Calculated properties

When the (11-20) surface of NiRhSb$_{2}$Ti$_{2}$ in R3m, No. 160 (t$_{film}$ = 4.2 Å) is calculated with PBEsol+SOC, the largest on-site spin moment is 0.440 μ_B and the largest absolute orbital contribution to an atom's magnetic moment is 0.005 μ_B. When Bi$_{2}$NaO$_{6}$Ru in P2$_{1}$/c, No. 14 is calculated with r2SCAN (remark: not the ground state), the largest on-site spin moment is 1.714 μ_B. We ran PBEsol on ErH3O3 in P63/m (remark: not the ground state) and found that its largest on-site spin moment is 2.893 μ_B. When the (10-10) surface of CdCo$_{2}$F$_{6}$ in P-31m, No. 162 (t$_{film}$ = 13.4 Å) is calculated with HSE06, the largest on-site spin moment is 2.737 μ_B. We ran LDA on CrMnO$_{4}$ in Cmcm, No. 63 (remark: not the ground state) and found that its largest on-site spin moment is 4.314 μ_B. When $\mathrm{W_{Ga}}$ in α-Ga$_{2}$O$_{3}$ (1 of 16 replaced) is calculated with r2SCAN (remark: doubtful), the largest on-site spin moment is 1.621 μ_B. We ran PBEsol+U on the (001) surface of scheelite-type GeO$_{4}$U (t$_{film}$ = 8.2 Å) and found that its largest on-site spin moment is 2.033 μ_B. When a two-dimensional (2D) nanosheet of MoTe$_{8}$Ti$_{2}$Zr in P2/m, No. 10 (2-layer stack) is calculated with HISS (remark: not the ground state), the largest on-site spin moment is 2.355 μ_B. When $\mathrm{H_{i}}^{0}$ in CaO$_{4}$Sb$_{2}$ in C2/m, No. 12 (cell size N$_{atoms}$ = 28) is calculated with r2SCAN+D3(BJ), the largest on-site spin moment is 0.093 μ_B. When Mo substituting for P (site 2 of 2) in CaP2N4 in Cc (1 in 8) is calculated with r2SCAN+D3(BJ) (remark: doubtful: differences from other cells or methods may come from unequal k-meshes, smearings or other settings), the largest on-site spin moment is 0.465 μ_B. We ran DD-RSH-CAM on N substituting for O (3-fold site) in CaH12O6Cl2 in P321 (1 in 12) (remark: doubtful: the result may have an error that comes from the set-up or the analysis) and found that its largest on-site spin moment is 0.320 μ_B. When Na4FeO3 in Cc is calculated with TM, the largest on-site spin moment is 3.335 μ_B. We ran HSE06 on the (11-20) surface of LaO$_{6}$RuSb in P312, No. 149 (t$_{film}$ = 10.5 Å) and found that its largest on-site spin moment is 1.232 μ_B. We ran r2SCAN on the (11-20) surface of BaCo2F6 in P-31m (5.3 Å film) and found that its largest on-site spin moment is 2.595 μ_B. When the (110) surface of Cl$_{6}$Cs$_{2}$Mn in Fm-3m, No. 225 (t$_{film}$ = 10.7 Å) is calculated with r2SCAN, the largest on-site spin moment is 3.011 μ_B. We ran r2SCAN+D3(BJ)-ATM on CaCuF$_{5}$ in C2/c, No. 15 (remark: not the ground state) and found that its largest on-site spin moment is 1.265 μ_B. We ran r2SCAN on the (10-10) surface of LiOsF6 in R-3 (4.6 Å film) and found that its largest on-site spin moment is 1.665 μ_B. We ran HSE06 on the (110) surface of SrLaCoH6 in F-43m (10.3 Å film) and found that its largest on-site spin moment is 1.442 μ_B. When C$_{4}$HgMnN$_{4}$Se$_{4}$ in P1, No. 1 is calculated with AK13, the largest on-site spin moment is 4.500 μ_B. When Na2TlFeO4 in P2/m is calculated with LDA, the largest on-site spin moment is 3.813 μ_B. We ran r2SCAN on $\mathrm{Bi_{Mg}}$ in rutile F$_{2}$Mg (1 of 8 replaced) (remark: doubtful: differences from other cells or methods may come from unequal k-meshes, smearings or other settings) and found that its largest on-site spin moment is 0.203 μ_B. When the (001) surface of DyAlO3 in Pnma (5.2 Å film) is calculated with PBEsol+SOC, the largest on-site spin moment is 4.717 μ_B and the largest absolute orbital contribution to an atom's magnetic moment is 2.838 μ_B. We ran HSE06+SOC on the (110) surface of MnAlSi in I4mm (4.2 Å film) and found that its largest on-site spin moment is 3.216 μ_B and its largest absolute orbital contribution to an atom's magnetic moment is 0.023 μ_B. In experiments on CuO4S (CuO4S type, Pnma), the ordered moment is 0.8 μB (for Cu, neutron diffraction). When CuO$_{4}$S in P-42c, No. 112 is calculated with HSE12, the largest on-site spin moment is 0.848 μ_B.